| Formula | System | Method | Remark | Result |
|---|---|---|---|---|
| amorphous Ga-Zn oxide (Ga:Zn = 1:2) | Zn atom (bonded to 4 O; 3.91 Å from the defect) at an O vacancy (charge +2; the missing O was bonded to 1 Ga and 2 Zn; nearest metals Zn at 2.5 Å, Zn at 2.5 Å, Ga at 2.9 Å, Ga at 3.1 Å and Ga at 3.4 Å) | LAK on r²SCAN geometries | such values missed their lab check; a learned potential made the glass; includes a lasting rearrangement of the glass | quadrupole coupling C_Q of ⁶⁷Zn 30.7 MHz |
| polar orthorhombic (Pca21) Hf0.5Zr0.5O2 with Ca on 3.12% of the cation sites and compensating vacancies on 1.56% of the O sites | clamped to the polar phase's (111) plane at +3% biaxial strain, in its own lowest orientation, one quasi-random Zr16Hf15CaO63 cell | r²SCAN+rVV10 | - | volume per cation site 34.75 Å³; mean in-plane stress (positive if tensile) 8.5 GPa |
| amorphous Al2O3 film surface with an areal OH density of 7.2/nm² | reaction [C6H5N]H* + AlMe3 → [C6H5N]AlMe2* + CH4 (AlMe3 = trimethylaluminium) at a full inhibitor layer of aniline (bound by aniline + OH* → C6H6N* + H2O; 4.5 per nm²), less one molecule per cell,, 1.11 nm² surface unit cell | rev-vdW-DF2//r²SCAN+rVV10 | not checked against measurements; one patch of a glass that a learned potential made; the slab has a lower form | transition-state energy (relative to the separated reactants) 0.11 eV; activation barrier (from the adsorbed state) 0.95 eV; reaction energy (from the separated reactants to the adsorbed products) -1.08 eV; reaction energy (from the separated reactants to the separated products) -1.11 eV |
| the gas-phase dissociative ionization e⁻ + GeCl3(NCO) → GeCl2(NCO)⁺ + Cl + 2 e⁻ | - | PBE0-D3(BJ)//ωB97X-D3(BJ) | not checked against measurements | thermochemical threshold energy at 0 K 12.16 eV |
| the gas-phase dissociation N2H2 → N2H + H | parent molecule: diazene | r²SCAN-D4//ωB97X-D3(BJ) | not checked against measurements | bond dissociation energy at 0 K 2.43 eV |
| isolated neutral Zr–Lu diatomic system | lowest electronic state found, unrestricted calculation | scalar-relativistic PBE0 | unlike r2SCAN's | net number of unpaired spins (1.6 Å apart) 1; net number of unpaired spins (2.2 Å apart) 1 |
| the gas-phase dissociative ionization e⁻ + HfCp2Cl2 → HfCp2Cl⁺ + Cl + 2 e⁻ | - | r²SCAN-D4//ωB97X-D3(BJ) | not checked against measurements | thermochemical threshold energy at 0 K 10.60 eV |
| bilayer of α-In2Se3 (fourfold side down) sliding from AbBcA BaAcB to AbBcA CbBaC stacking | stacking written from the bottom layer up, anion sites capitalized | optB86b-vdW | not checked against measurements; rough, as the gap is nearly or fully closed; a layer's own planes slip at some shifts, so it may keep its form only by symmetry; sensitive to the choice of valence shells; a change to the β form may be easier than sliding | sliding barrier (out of AbBcA CbBaC stacking) 23.00 meV per unit cell; sliding barrier per area (out of AbBcA CbBaC stacking) 1.622 meV/Å²; sliding barrier (out of AbBcA BaAcB stacking) 21.76 meV per unit cell |
| amorphous SiO2 film surface with an areal OH density of 4.1/nm² | tricarbonyl(trimethylenemethane)ruthenium adsorbed on a full inhibitor layer of butylphosphonic acid (bound by BuPO3H2 + OH* → PC4H10O3* + H2O; 3.4 per nm²), 1.45 nm² surface unit cell | HSE06-D3(BJ)//r²SCAN+rVV10 | not checked against measurements; one patch of a glass that a learned potential made; the slab has a lower form | molecular adsorption energy (negative if bound) -0.75 eV |
| adsorbed H monomer on the clean (001) surface of beta-Mo2N | - | transition-state theory on rev-vdW-DF2 | the same calculation in r2SCAN+rVV10 missed its lab check on barriers | rate per path of hopping in the second easiest direction (25 °C) 7.4e+06 s⁻¹; rate per path of hopping in the second easiest direction (100 °C) 1.4e+08 s⁻¹; rate per path of hopping in the second easiest direction (250 °C) 3.9e+09 s⁻¹; rate per path of hopping in the second easiest direction (400 °C) 2.5e+10 s⁻¹ |
| 2H-stacked WS2 (P63/mmc) in which tantalum substitutes for 4.17% of the tungsten atoms (impurity density 7.7×10²⁰ cm⁻³) | periodically doped layered bulk, dopants neutral, r2SCAN+rVV10 cell kept as before doping | r²SCAN+rVV10 | not checked against measurements | mean linear lattice strain if the cell were freed -0.068 %; lattice strain along c if the cell were freed -0.827 %; lattice strain perpendicular to c if the cell were freed 0.311 %; linear lattice strain per dopant density -0.89 Å³; calculated change in the band gap from the dopants' lattice strain alone -0.047 eV |
| one N atom replacing one O atom in amorphous In-Ga-Zn oxide (In:Ga:Zn atomic ratio 10:1:1) | O site, first-shell In at 2.09, 2.15, 2.26 and 2.42 Å in the undefected cell | hybrid DFT (HSE06) | a learned potential made the glass; not checked against measurements, and a related check on crystals missed; one site in one model | reaction energy of filling the O vacancy (negative if favourable) (from ½N2, charge 0 when empty and -1 when filled, Fermi level at the conduction band minimum) 0.94 eV; reaction energy of filling the O vacancy (negative if favourable) (from ½N2, charge +2 when empty and -1 when filled, Fermi level at the conduction band minimum) 1.15 eV |